First-principles data

Crystal  Space group  Case  Functional  Remark  Result
hexagonal gallium nitride  -  V_N  hybrid DFT (HSE06)  further charges may be stable  (3+/1+) thermodynamic transition level above the valence band edge 0.49 eV; (3+/1+) thermodynamic transition level below the conduction band edge 2.70 eV; (1+/0) thermodynamic transition level above the valence band edge 3.10 eV; (1+/0) thermodynamic transition level below the conduction band edge 0.09 eV
triclinic C7H7N2NdO8  P-1  -  r²SCAN+rVV10  4f levels left out  E_hull 147 meV per atom; theoretical density 2.61 g/cm³
(010)-oriented triclinic La5Gd3O12 surface  P1  Gd-terminated, with 2 O beneath, from the bulk band edges  hybrid DFT (HSE06)  -  ionization energy 5.1 eV
monoclinic Hf2RhIrAs2  Pm  Si_As, 1b site (0.62, 0.5, 0.38), under growth conditions most favorable to the defect  r²SCAN with HSE06 band edges  -  formation energy for EF in the middle of the band gap 0.55 eV